At the PBEsol+DMFT at 600 K level, orthorhombic LuMnO3 shows a minimum of the magnetic-ion character at the VBM and at the CBM (DMFT, 0 if gapless or if the gap is set by a wide band) of 66 % and a DMFT lasting moment m averaged over the Mn sites of 3.9 μ_B. According to PBEsol+DMFT at 600 K with a fixed double counting, MgMnNi2 (Fm-3m) (double counting: fixed, kelvin: 600) has a minimum of the magnetic-ion character at the VBM and at the CBM (DMFT, 0 if gapless or if the gap is set by a wide band) of 0.0 %. According to PBEsol+DMFT at 600 K, CrO2 (Pnma) has a minimum of the magnetic-ion character at the VBM and at the CBM (DMFT, 0 if gapless or if the gap is set by a wide band) of 0.0 % and a DMFT lasting moment m averaged over the Cr sites of 1.9 μ_B. According to PBEsol+DMFT at 600 K, BaMn2O3 (Immm) (double counting: following, kelvin: 600) has a minimum of the magnetic-ion character at the VBM and at the CBM (DMFT, 0 if gapless or if the gap is set by a wide band) of 0.0 % and a DMFT lasting moment m averaged over the Mn sites of 4.8 μ_B. At the PBEsol+DMFT at 600 K level, VMoO5 (P4/n) (double counting: following, kelvin: 600) shows a minimum of the magnetic-ion character at the VBM and at the CBM (DMFT, 0 if gapless or if the gap is set by a wide band) of 41 %. At the PBEsol+DMFT at 600 K with a fixed double counting level, TiFe5 (F-43m) (double counting: fixed, kelvin: 600) shows a minimum of the magnetic-ion character at the VBM and at the CBM (DMFT, 0 if gapless or if the gap is set by a wide band) of 0.0 %. At the PBEsol+DMFT at 600 K level, AgMoO2F4 (P-1) (double counting: following, kelvin: 600) shows a minimum of the magnetic-ion character at the VBM and at the CBM (DMFT, 0 if gapless or if the gap is set by a wide band) of 37 %. According to PBEsol+DMFT at 600 K with a fixed double counting, VCo5Pt2 (Amm2) (double counting: fixed, kelvin: 600) has a minimum of the magnetic-ion character at the VBM and at the CBM (DMFT, 0 if gapless or if the gap is set by a wide band) of 0.0 %. According to PBEsol+DMFT at 600 K with a fixed double counting, Mn8Al7Si9 (P4mm) (double counting: fixed, kelvin: 600) has a minimum of the magnetic-ion character at the VBM and at the CBM (DMFT, 0 if gapless or if the gap is set by a wide band) of 0.0 % and a DMFT lasting moment m averaged over the Mn sites of 0.3 μ_B. At the PBEsol+DMFT at 600 K with a fixed double counting level, VTeSe (P21/m) (double counting: fixed, kelvin: 600) shows a minimum of the magnetic-ion character at the VBM and at the CBM (DMFT, 0 if gapless or if the gap is set by a wide band) of 0.0 %. According to PBEsol+DMFT at 600 K with a fixed double counting, Ti3CdH (Pm-3m) has a minimum of the magnetic-ion character at the VBM and at the CBM (DMFT, 0 if gapless or if the gap is set by a wide band) of 0.0 %. At the PBEsol+DMFT at 600 K level, Mg2MnO3 (P-3m1) shows a minimum of the magnetic-ion character at the VBM and at the CBM (DMFT, 0 if gapless or if the gap is set by a wide band) of 0.0 %.